{"formula": "(31-40)-plane 180° domain wall of wz-BN", "case": "array of kinks spaced 3.5 cells apart on an IDB*, wall moves as the kinks move, -2% equibiaxial strain in the (0001) plane", "xc": "r²SCAN", "remark": "not checked against measurements", "areal energy density of the domain wall [mJ/m²]": 974.7, "Ea for one-step motion of the whole domain wall, per unit area [mJ/m²]": 484.3, "ΔP (across the wall) [μC cm⁻²]": 439.2}
{"formula": "wurtzite ZnO", "sg": "P63mc", "case": "P on O's site, charge -1", "xc": "r²SCAN", "nearest-neighbor P–Zn distance (3 Zn atoms) [Å]": 2.20, "harmonic phosphorus–zinc stretch constant for the 3 closest zinc atoms [eV/Å²]": 9.9, "4th shortest P–Zn interatomic distance [Å]": 2.21, "bond-stretching force constant k between P and its 4th closest Zn atom [eV/Å²]": 9.3}
{"formula": "bare (010) surface of β-Ga2O3", "case": "ligand transfer O* + CCl4 → O-CCl3* + Cl*, which hands Cl to a top Ga atom (originally bonded to 3 O), 1.37 nm² supercell", "xc": "transition-state theory on RPBE//r2SCAN+rVV10", "remark": "not checked against measurements; its electronic state is in doubt; the path was followed in a higher electronic state; the surface is metastable, as it has a lower form", "base-10 logarithm of the forward rate per unoccupied site in s⁻¹, from the gas at 1 Torr, 150 °C": -6.5, "base-10 logarithm of the forward rate per unoccupied site in s⁻¹, from the gas at 1 Torr, 250 °C": -4.9, "base-10 logarithm of the forward rate per unoccupied site in s⁻¹, from the gas at 1 Torr, 350 °C": -3.8}
{"formula": "low-density a-InGaZnO4 (ρ = 4.75 g/cm³)", "case": "In atom (bonded to 5 O; 3.90 Å from the defect) at interstitial H (charge -1; as H on metal; nearest metals Ga at 1.7 Å, In at 2.0 Å, In at 2.4 Å, In at 3.2 Å and Ga at 3.4 Å)", "xc": "r²SCAN", "remark": "not checked against measurements; a learned potential made the glass; usually not the lowest form at this charge; without the cell's charged background, about 0.2 eV higher per unit of positive charge; with the core hole its sign may differ", "initial-state In 1s core-level shift (CLS) from the mean In binding energy in the defect-free film [eV]": 0.01, "In 1s binding energy shift in the initial-state approximation, relative to the same atom without the defect [eV]": -0.27}
{"formula": "β-Si3N4", "case": "Si_i defect, spin-polarized, total moment 0 μB at charge state 0 and 1 μB at charge state -1", "xc": "r2SCAN + one-dimensional multiphonon theory with HSE06 coupling", "remark": "the spin is unsure; a lower electronic state was found; one vibration describes it poorly; from an extrapolated curve; near or past the s-wave limit, so it only shows fast capture; depends on where the coupling is taken; such values missed their lab check badly, and real capture can be far faster", "direct NMP electron capture cross section, 300 K, charge state 0 [cm²]": 4.5e-13}
{"formula": "amorphous Al2O3 surface with OH at an areal density of 7.2 nm⁻²", "case": "surface Al atom (bonded to 4 O; 3.1 Å below the adsorbate-free surface's top heavy atom) beside reacted Mo(NMe2)4 (turned into C8H25MoN4 (with H from the slab, on O)), coverage 0.90 × 10¹⁴ cm⁻²", "xc": "r2SCAN ΔSCF on r2SCAN+rVV10 geometries", "remark": "its lab check passed, but had no case like this; one small patch, and a learned potential made the glass; the surface is metastable, as it has a lower form; its calibration, in a metal, may not carry over; other products may be lower", "aluminum 2p3/2 ionisation energy referred to the adsorbate-free surface's vacuum level after calibration against a single measured line [eV]": 79.45}
{"formula": "(42-63) twin boundary in WC-type TaN", "xc": "r²SCAN", "remark": "a lower structure may exist", "d_min(N-N) [Å]": 2.62, "smallest N-Ta interatomic separation [Å]": 1.99, "d_min(Ta-Ta) [Å]": 2.81}
{"formula": "Cl on O's site in a stack of monoclinic HfO2(010) between TiN(001) electrodes with 7.5 more O per nm²", "case": "9.6 Å from the electrode's outer plane at interface 1, in the monoclinic HfO2, at a site bonded to 3 Hf, 9.4×10¹³ per cm²", "xc": "LAK", "remark": "one site in one model; not checked against measurements", "formation energy with the electron reservoir at the electrode Fermi level and Cl2 and O2 molecules as the atomic reservoirs [eV]": 4.97}
{"formula": "amorphous In-Ga-Zn-O (In:Ga:Zn = 1:4:1)", "case": "O atom (neighbours Ga at 1.87 Å (which has 4 O), Ga at 2.04 Å (6 O), In at 2.08 Å (5 O)), no defects, quench #2", "xc": "HSE06 ΔSCF on r2SCAN geometries", "remark": "not checked against measurements; a learned potential made the glass", "oxygen 1s core-level binding energy minus its mean value in the film without defects [eV]": -0.19}
{"formula": "regular Si-Si bond with added O near the interface of Si4O5N2 on Si(001)", "case": "1.0 Å deep in Si, measured from interface 1", "xc": "HSE06", "remark": "one site in one model; not checked against measurements", "binding energy of O relative to a free O atom (positive if bound), charge state 0 before and after binding [eV]": 7.27, "Eb vs. free O atom (EF = EV of Si, positive if bound) [eV]": 7.27, "oxygen binding energy referenced to the free atom for a Fermi level in the middle of the silicon band gap (positive when bound) [eV]": 7.27, "E_bind (isolated O atom reference, EF = E_CBM(Si), > 0 if bound) [eV]": 7.27}
{"formula": "a-Al2SiO5", "case": "reaction Si-O + NH3 → Si-NH2 + H-O of one molecule with one Si-O bond, one reaction site chosen for a low transition state: 1.57 Å bond, attacked Si 4-fold coordinated by O, leaving O linked to 1 Si and 1 Al at 147° from the bond", "xc": "PBE0-D3(BJ) on r2SCAN+rVV10 geometries", "remark": "a learned potential made the glass; the attacked bond doesn't fully break", "calculated transition-state band gap at Γ [eV]": 6.11, "calculated product-state energy gap of the cell at the Gamma point [eV]": 6.17}
{"formula": "Ti2AlN", "sg": "P6_3/mmc", "case": "vacancy-assisted cobalt migration, Al-site substitutional–vacancy pair, vacancy also on the Al site", "xc": "PBEsol on r2SCAN geometries", "local magnetic moment on Co in the transition state [μB]": 0.41}
{"formula": "single manganese atom substituted into the aluminum lattice 2.4 Å beneath the (111) face", "xc": "rev-vdW-DF2", "remark": "this method missed its lab check on pure metals", "energy change on replacing one Al with Mn (free-atom Mn and solid Al references) [eV]": -4.09, "segregation energy E_seg with respect to the same type of site at a depth of 4.7 Å (negative if this site is favoured) [eV]": 0.18}
{"formula": "on Mo(111), the step BHOC(CH3)(CHC(CH3)(O))(a) → acac(a) + BH(a)", "case": "acac: acetylacetonate", "xc": "harmonic transition-state theory on rev-vdW-DF2", "remark": "this method missed its lab check on barriers; the barrier may be too low, as DFT didn't follow the whole path", "log10 k_fwd (s⁻¹) at 200 °C": 5.5, "log10 k_fwd (s⁻¹) at 300 °C": 6.8, "log10 k_fwd (s⁻¹) at 400 °C": 7.7, "log10(k_rev/s⁻¹) at 300 °C, per site at unit coverages": 3.6}
{"formula": "the reaction Hf(N(CH3)2)2(NH2)* + H* → Hf(N(CH3)2)(NH2)* + HN(CH3)2* on Hf/N-terminated HfN(100)", "xc": "r2SCAN+rVV10//rev-vdW-DF2", "remark": "the same calculation in rev-vdW-DF2 missed its lab check; the program warned about an electronic state; a lower minimum lies just before the saddle; only an estimate, as no saddle converged", "activation barrier with respect to the separately adsorbed reactants [eV]": 1.90}
{"formula": "an extra Ir atom in amorphous Ti37Al27C36", "case": "relaxed from the largest voids, mean over sites", "xc": "RPBE on r2SCAN geometries", "remark": "not checked against measurements; a learned potential made the glass", "solution energy relative to bulk Ir [eV]": -1.36}
{"formula": "H atom elimination from MoH2F2 upon gas-phase electron capture to leave the MoHF2⁻ anion", "xc": "ωB97M-V//ωB97X-D3(BJ)", "remark": "not checked against measurements; a ground state's spin is unsure", "thermochemical onset at 0 K [eV]": 1.25}
{"formula": "M-phase (P21/c) ZrO2 (100) film with 6 layers of metal ions and vacuum on both sides", "case": "2 H2O(ads) per side per cell, cell area 28 Å²", "xc": "r2SCAN+rVV10", "remark": "not checked against measurements", "surface excess stress parallel to the cell edge of length 5.23 Å (positive values indicate tension) [N/m]": 0.53, "tension-positive surface stress at right angles to the cell's 5.23 Å side [N/m]": -1.05, "magnitude of the surface shear stress along the 5.23 Å cell edge [N/m]": 0.00}
{"formula": "H interstitial in an amorphous Ga-Zn mixed oxide (Ga:Zn = 2:1 by moles of metal)", "case": "structure 4, 168 atoms per cell", "xc": "HISS", "remark": "a learned potential made the glass; not checked against measurements", "depth of the (+1/-1) level below the conduction band edge with each charge state at its most stable site and only the hydride counted at -1 [eV]": -0.03, "+1/-1 transition level depth below the conduction band edge, from the global-minimum site of each charge state [eV]": -0.03}
{"formula": "an adlayer of atomic C on Ni/Si-terminated NiSi(111)", "case": "1.16 nm² cell", "xc": "rev-vdW-DF2", "remark": "lies above a mixture of thinner and denser layers in rev-vdW-DF2", "work function for an areal density of 3.5 adsorbates per nm² [eV]": 4.85, "average net Bader charge on each adsorbate at 3.5 nm^-2 [e]": -2.18}
{"formula": "CaF2", "sg": "Fm-3m", "case": "O on F's site next to a vacancy of F, charge 0, C2v symmetry, local vibrational mode: the 2nd highest of 3", "xc": "RPBE at r2SCAN's lattice", "remark": "may lie within the host's longitudinal optical band", "harmonic wavenumber [cm-1]": 453}
{"formula": "dissociation of adsorbed SiH3F into adsorbed SiH3 and an adsorbed F atom on Ni-terminated δ-Ni2Si(100) (axes b < a < c)", "xc": "optB88-vdW//rev-vdW-DF2", "remark": "the same calculation in rev-vdW-DF2 missed its lab check; it probably has a faster way to split; only an estimate, as no saddle converged", "barrier height from the adsorbed reactant to the transition state [eV]": 0.87, "apparent activation energy relative to the gas-phase reactant [eV]": -0.77}
{"formula": "Si dangling bond with two Si and one O back bonds near the interface of Si(001) with a HfO2/SiO2 stack", "case": "0.6 Å into the Si from interface 1, the upper (001) face of Si against SiO2, total charge 0, reaction: Si• + NH3 → Si-NH2 + H", "xc": "LC-ωPBE", "remark": "one path at one site in one model; the bonds that change differ from those named; the released atom ends up bonded, not free; may include a change elsewhere in the stack; the products have a lower arrangement; not checked against measurements", "reverse reaction barrier [eV]": 1.14}
{"formula": "F on O's site in amorphous In-Zn oxide (In:Zn = 1:3)", "case": "at an O site originally bonded to Zn at 1.93 Å, Zn at 1.96 Å, In at 2.17 Å, Zn at 2.19 Å", "xc": "DD-PBE0", "remark": "a learned potential made the glass; not checked against measurements; one site in one model", "trap depth Ec − Et (+1/-1) [eV]": -0.63}
{"formula": "TiN (100), bare", "case": "reaction [C2H5O]* + Mo(NtBu)2(NMe2)2 → NMe2* + [C2H5O]Mo(NtBu)2(NMe2) (Mo(NtBu)2(NMe2)2 = bis(tert-butylimido)bis(dimethylamido)molybdenum) at a full inhibitor layer of ethanol (bound by EtOH → C2H5O* + ½ H2; 6.7 per nm²), less one molecule per cell,, 10 Pa gas pressure, 1.78 nm² cell", "xc": "transition-state theory on r2SCAN+rVV10", "remark": "not checked against measurements; from a constrained structure, not a true saddle; with estimated vibrations", "common logarithm of the net per-site reaction rate in s⁻¹ at 150 °C, competition from other reactions ignored": -29.8, "common logarithm of the net per-site reaction rate in s⁻¹ at 250 °C, competition from other reactions ignored": -25.5, "common logarithm of the net per-site reaction rate in s⁻¹ at 350 °C, competition from other reactions ignored": -22.6}
{"formula": "TaBr4 adsorbed on the Si-terminated TaSi2(10-12) surface", "xc": "optB88-vdW//rev-vdW-DF2", "remark": "the same calculation in rev-vdW-DF2 missed its lab check", "energy of adsorption (negative = exothermic) [eV]": -2.92, "formation energy (reference species: Ta(s), HBr(g), H2(g)) [eV]": -5.56}
{"formula": "monoclinic HfO2", "case": "V_O-F_O, charge -2, spin 1/2, on the O site with 4 Hf at a mean 2.20 Å and the O site with 3 Hf at a mean 2.08 Å, about C1 symmetry, nucleus: Hf with 6 O at 2.06 to 2.32 Å, with the most spin", "xc": "HSE06", "Voronoi spin population of the atom [electrons]": 0.223, "net s-electron spin within the atom's projector augmented-wave sphere [electrons]": 0.001, "p-orbital spin population in the atom's PAW sphere [electrons]": 0.004, "d-orbital spin population in the atom's PAW sphere [electrons]": 0.152}
{"formula": "the gas-phase reaction GaMe3(OH2) → GaMe3 + H2O", "xc": "r2SCAN-D4//PBE0-D3(BJ)", "remark": "this method missed its lab check", "BDE at 298 K [kJ/mol]": 41.2}
{"formula": "gas-phase silylation reaction CuCl + SiH4 → Cu(SiH3) + HCl", "xc": "transition-state theory with Eckart tunneling on PBE0-D3(BJ)//ωB97X-D3(BJ)", "remark": "not checked against measurements", "log10 k at 100 °C (high-pressure limit, k in cm³ molecule⁻¹ s⁻¹)": -20.8, "log10 k at 200 °C (high-pressure limit, k in cm³ molecule⁻¹ s⁻¹)": -18.9, "log10 k at 300 °C (high-pressure limit, k in cm³ molecule⁻¹ s⁻¹)": -17.6, "log10 k at 400 °C (high-pressure limit, k in cm³ molecule⁻¹ s⁻¹)": -16.6}
{"formula": "C", "sg": "Fd-3m", "case": "Ti_C defect", "xc": "HSE06", "remark": "this method missed its lab check", "lower end of the stable charge-state range [e]": -1}
{"formula": "Al(CH3CH(CH2)CH3)F* → Al(CH3CH(CH2)CH3)* + F* on the Al/Rh-terminated RhAl(110) surface", "xc": "optB88-vdW//rev-vdW-DF2", "remark": "the same calculation in rev-vdW-DF2 missed its lab check", "barrier height from the adsorbed reactant to the transition state [eV]": 0.73}
{"formula": "the first transition state in the aqueous cleavage of the Si-O bond of Si(OH)3-OAl(OH)2(H2O) (a cluster model of a silicate of Al) by HF", "case": "3 further explicit waters, etchant at 1 mol/L, associative path; at this point: Si-F forms and 2 H transfers", "xc": "B3LYP-D4/C-PCM", "Si-O bond distance (bond to the leaving group) [Å]": 1.627, "magnitude of the imaginary vibrational frequency [cm-1]": 297, "length of the forming Si–F bond [Å]": 1.899, "∠(incoming group···central atom–leaving group) [degrees]": 89}